Simulation summary

HSE06 run on chalcopyrite ZnSiAs2 (I-42d, no. 122) finished: volume per atom = 21.6 Å³/atom
PBEsol run on Cu2AgI2Br2 (P-42m, no. 111), (2+2) SL finished: formation energy per atom = -0.38 eV/atom
r²SCAN run on In8TeSeS2 (Pmm2), 2 + 2 superlattice finished: mean Te–neighbor distance (6 nearest neighbors) = 3.029 angstrom
mBEEF run on ErGdB3C2 (Amm2, no. 38), (1+1) SL finished: net spin moment = 1.47 Bohr magnetons per atom
RPA@r2SCAN run on Cd2ZnV (P4/mmm, no. 123) (remark: doubtful: it includes the strain energy of another functional's geometry) finished: formation energy per atom = 0.13 eV/atom
RPA@r2SCAN run on GaAlCu2O4 (P-3m1, no. 164), (1+1) SL finished: formation energy per atom = -1.97 eV/atom
optB86b-vdW run on CoSe, isolated sheet, bilayer, parallel stacking, Se above a hollow site finished: WF = 4.52 eV
HSE06 run on Cd2Mg2SSe3 (Cm, no. 8) finished: volume per atom = 26.7 Å³/atom
r²SCAN run on Ti2LiNaS4 (P2_1/m, no. 11), (2+2) SL finished: formation energy per atom = -1.61 eV/atom
optB88-vdW run on ordered Ta0.5Nb0.5S2 (P3m1, no. 156), (2+2) SL finished: computed electronic band gap = 0.00 eV
r²SCAN run on Ni3RuFeCa (P6/mmm, no. 191), (1+1) SL finished: formation energy per atom = 0.01 eV/atom
HSE06 run on Ca2SiGeO6 (R-3m, no. 166), (2+2) SL finished: theoretical density = 4.733 g/cc, ⟨dNN⟩ = 1.957 angstrom, lattice parameter a = 5.157 angstrom, c = 25.31 angstrom, mean Si–neighbor distance (6 nearest neighbors) = 1.791 angstrom, mean Ge–neighbor distance (6 nearest neighbors) = 1.858 angstrom
PBEsol run on Ir2Sn2SeS (P-1), 4 + 4 superlattice finished: formation energy per atom = -0.47 eV/atom
HSE06 run on ThSnS3 (P21/m) finished: mean Sn–neighbor distance (6 nearest neighbors) = 2.923 angstrom
TM run on ordered W0.5Mo0.5Rh (P4/mmm, no. 123) (remark: doubtful: it includes the strain energy of another functional's geometry) finished: formation energy per atom = -0.16 eV/atom
HISS run on GaAlCoIr2FeMn2 (Pmm2, no. 25), (1+1) SL finished: largest atomic spin magnetic moment = 4.139 μB
MS-PBEl run on ordered Si0.5Ge0.5S2 (P2_1, no. 4) finished: computed electronic band gap = 3.13 eV
r2SCAN+D3(BJ) run on TiZrSSe3 (Cm, no. 8) finished: mean Ti–neighbor distance (6 nearest neighbors) = 2.535 angstrom
r²SCAN run on WBC (P2/m, no. 10), (1+1) SL finished: volume per atom = 9.0 Å³/atom
SCAN+rVV10 run on PtRuV2 (Pmmm, no. 47), (1+1) SL (remark: doubtful: it includes the strain energy of another functional's geometry) finished: formation energy per atom = -0.51 eV/atom
SOGGA run on Ag2Zn4NiFe (P4/mmm, no. 123) finished: DOS within ~0.4 eV of EF = 0.531 states/eV per atom, spin polarisation near the Fermi level = -26.94 %, largest atomic spin magnetic moment = 2.288 μB
PBEsol run on AuCoCaSiGe (P-4m2, no. 115), (2+2) SL finished: net spin moment = 0.23 Bohr magnetons per atom
HSE06 run on TaVIr2 (P4/mmm), 1 + 1 superlattice finished: computed electronic band gap = 0.00 eV
HSE06 run on Al2Co2Ir2FeHf (P-4m2, no. 115) finished: net spin moment = 0.75 Bohr magnetons per atom